Calculated properties

An O atom (neighbours Zn at 1.96 Å (which has 4 O), Zn at 2.02 Å (4 O), Zn at 2.09 Å (4 O), In at 2.20 Å (6 O)) in amorphous InGaZnO4 (cooled at 3 K/ps) (defect-free, quenched sample 7, 1 eV broadening, energy scale calibrated to ZnO's measured peak) was studied in LAK with a full core hole on r2SCAN geometries (remark: such values missed their lab check; a learned potential made the glass), where its E_onset (O K-edge, σ = 0.25 Mb) equals 531.91 eV, its center of mass of the O K-edge XAS spectrum between 528 and 548 eV equals 538.13 eV, its location of the 1st of 2 maxima in the O K-edge absorption cross-section equals 534.0 eV and its O K-edge NEXAFS peak energy (2nd peak out of 2) equals 536.5 eV.